Calculated properties

r²SCAN+rVV10 with HSE06 band edges gives the H interstitial in AsIn4P3 (P-43m) (in the growth that favours it most) (remark: further charges may be stable) a formation energy in the +1 charge state with the Fermi level at the valence band maximum of 0.90 eV and a formation energy in the -1 charge state with the Fermi level at the valence band maximum of 2.97 eV. r²SCAN+rVV10 predicts that the (0001) face of Se2TbTl (R-3m) (terminated by half a layer of Tl, with Se beneath) (remark: 4f levels left out) has a tensile surface stress τ averaged over in-plane directions of 0.2 N/m.